DFT results

According to r2SCAN+U+rVV10, NaPb2MnBr8 [P2/m, No. 10] has a shortest Mn–Br distance of 2.62 Å, a shortest Na–Br distance of 2.89 Å and a shortest Pb–Br distance of 2.92 Å.

According to r2SCAN, NiRuAs6 [C2/m, No. 12] has a shortest Ni–As distance of 2.38 Å and a shortest Ru–As distance of 2.42 Å.

According to r2SCAN, Zn4InGa [F-43m, No. 216] has a nearest-neighbour Zn–Zn distance of 2.62 Å, a shortest Zn–Ga distance of 3.08 Å and a shortest Zn–In distance of 3.08 Å.

According to r2SCAN, Ti4NbN2 [R-3m, No. 166] has a shortest Ti–N distance of 2.06 Å and a nearest-neighbour Nb–Nb distance of 2.97 Å.